Simulation summary

formula & symmetry & case & theory & shortest P-C distance [Å] & distance of P from the nearest ideal Ti site (a vacated one) [Å] & distance of P from the nearest vacated C site [Å] \\
\hline
TiC (titanium monocarbide) & Fm$\bar{3}$m, No. 225 & P trapped at a vacancy of Ti, P next to 4 C, host C displaced off the lattice sites & r²SCAN & 1.76 & 0.68 & 2.6 \\